Calculated properties

Formula & Space group & Case & Theory & Remark & Volume change [%] \\
\hline
BaMg$_2$As$_2$O$_8$ & R$\bar{3}$, #148 & at 3 GPa & r2SCAN & - & -4.833 \\
CO2 & R-3c & at 3 GPa & r2SCAN+D3(BJ) & doubtful & -15.96 \\
MgGa2SiN4 & I-42m & at 3 GPa & r2SCAN & - & -1.489 \\
CdAt$_2$ & R$\bar{3}$m, #166 & at 1.5 GPa & HSE06+D3 & - & -8.101 \\
Pb5Se4Te & R-3m & at 2 GPa & r2SCAN & - & -3.667 \\
VRuCoSi$_3$ & R3m, #160 & at 12 GPa & r2SCAN & - & -5.428 \\
In$_3$Al$_3$Sb$_2$As$_4$ & P3m1, #156 & at 2 GPa & HSE06 & - & -3.080 \\
GaAlN$_2$ & R3m, #160 & at 2 GPa & r2SCAN & - & -0.953 \\